Calculated properties

r2SCAN run on NiAs-type manganese bismuthide finished: formation energy from the elements = -0.04 eV per atom; vs lab value: formation enthalpy = -20.1 kJ/mol (NiAs type, 298 K)
r²SCAN+D4 run on PtI2 (R-3) finished: total magnetic moment per atom = 0.00 μB per atom